Computed values

crystal, symmetry, theory, calculated direct band gap [eV]
B₂O₃, Ia3̄, HSE06, 7.46